{"formula": "BaCa₂MgZn₄", "sg": "R3̄m, no. 166", "xc": "r²SCAN", "heat of formation [eV/atom]": -0.13}
{"formula": "La₂GaGe", "sg": "P2₁/m, no. 11", "xc": "r²SCAN", "occupation n_5d per La atom": 2.1, "occupied La 5d band center relative to the Fermi level [eV]": -1.62, "occupation n_4f per La atom": 0.1, "occupied La 4f band center relative to the Fermi level [eV]": -1.28, "occupation n_4s per Ga atom": 1.1, "occupied Ga 4s band center relative to the Fermi level [eV]": -5.92}
{"formula": "NaSbBr₂Cl₄", "sg": "P4₂/m, no. 84", "xc": "r2SCAN+rVV10", "m_e* in the ab plane [m_0]": 1.7, "conduction-band effective mass along c [m_0]": 2.8}
{"formula": "PbCl₃", "sg": "Pmmn, no. 59", "xc": "r2SCAN+rVV10", "density of states at the Fermi energy [per eV per atom]": 0.11}